r²SCAN + SOC run on Fr2RbHg2F7 (I4/mmm) finished: hole-band spin splitting = 0.00 meV, valence-band spin-splitting constant = 0.00 eV Å, SOC-induced conduction-band spin splitting = 0.00 meV, k-linear conduction-band spin-splitting coefficient = 0.00 eV Å
r²SCAN run on AuLaSi3 (P2/m) finished: n(La 5d) per atom summed over filled states = 2.3, barycentre of the filled part of the La 5d band referenced to the Fermi energy = -2.93 eV, n(La 4f) per atom summed over filled states = 0.2, barycentre of the filled part of the La 4f band referenced to the Fermi energy = -2.06 eV, n(Au 5d) per atom summed over filled states = 9.5, barycentre of the filled part of the Au 5d band referenced to the Fermi energy = -5.98 eV
r²SCAN run on SnPd4MgSc2 (R-3m) finished: atomic volume = 17.1 Å³/atom
r²SCAN run on C14H14Cl2N2O4 (P-1) finished: E_g (r2SCAN, no SOC) = 4.11 eV